Calculated properties

With PET-OMAD-S (machine-learned potential), we obtain for Zr2MoGe2 in P4/mbm (remark: without LO-TO splitting) a highest phonon wavenumber at q = 0 (without LO–TO splitting) of 294 cm^-1. With MACE-MPA-0 (machine-learned potential), we obtain for Rb2CdTiO4 in #82 (remark: without LO-TO splitting) a highest phonon wavenumber at q = 0 (without LO–TO splitting) of 711 cm^-1. With MACE-MPA-0 (machine-learned potential), we obtain for Si4Se5S in #12 (remark: doubtful: it relaxed to a cell whose proportions differ from the given one's by over 8%; without LO-TO splitting) a highest phonon wavenumber at q = 0 (without LO–TO splitting) of 346 cm^-1. With hybrid DFT (HSE06), we obtain for TaMo6Cr in #65 (remark: without LO-TO splitting) a highest phonon wavenumber at q = 0 (without LO–TO splitting) of 276 cm^-1. With PET-OMat-S+D3(BJ) (machine-learned potential), we obtain for Bi5SbS4Te5 in #156 (remark: without LO-TO splitting) a highest phonon wavenumber at q = 0 (without LO–TO splitting) of 222 cm^-1. With DFT (PBEsol), we obtain for BaMg2Si2O7 in #15 (+3% biaxial strain in the (001) plane) (remark: without LO-TO splitting) a highest phonon wavenumber at q = 0 (without LO–TO splitting) of 1014 cm^-1. With DFT (PBEsol), we obtain for YNi2 in Fd-3m (remark: without LO-TO splitting) a highest phonon wavenumber at q = 0 (without LO–TO splitting) of 265 cm^-1. With optB88-vdW, we obtain for hcp Cd (remark: doubtful: it relaxed to a cell whose proportions differ from the given one's by over 8%; without LO-TO splitting) a highest phonon wavenumber at q = 0 (without LO–TO splitting) of 131 cm^-1. With r2SCAN+D3(BJ), we obtain for C8H10 in Pbca (-1.5% biaxial strain in the (100) plane) (remark: without LO-TO splitting) a highest phonon wavenumber at q = 0 (without LO–TO splitting) of 3426 cm^-1. Calculations on TbRu2GeC in #63 with PET-OMat-S (machine-learned potential) (remark: without LO-TO splitting) yield a highest phonon wavenumber at q = 0 (without LO–TO splitting) of 900 cm^-1. With MACE-MPA-0 (machine-learned potential), we obtain for Nb3CrC3 in #160 (remark: without LO-TO splitting) a highest phonon wavenumber at q = 0 (without LO–TO splitting) of 621 cm^-1. With PET-OMat-S (machine-learned potential), we obtain for CeRu2Sb2 in #139 (remark: without LO-TO splitting) a highest phonon wavenumber at q = 0 (without LO–TO splitting) of 248 cm^-1. Calculations on CaAuBi in #194 with rev-vdW-DF2 (remark: without LO-TO splitting) yield a highest phonon wavenumber at q = 0 (without LO–TO splitting) of 178 cm^-1. Calculations on PbNi2Cl6 in #162 with MACE-MPA-0 (machine-learned potential) (remark: without LO-TO splitting) yield a highest phonon wavenumber at q = 0 (without LO–TO splitting) of 263 cm^-1. With DFT (PBEsol), we obtain for Ca2YSbO6 in #225 (remark: without LO-TO splitting) a highest phonon wavenumber at q = 0 (without LO–TO splitting) of 846 cm^-1. With PET-OMat-S (machine-learned potential), we obtain for Pd5Au in #123 (remark: without LO-TO splitting) a highest phonon wavenumber at q = 0 (without LO–TO splitting) of 200 cm^-1.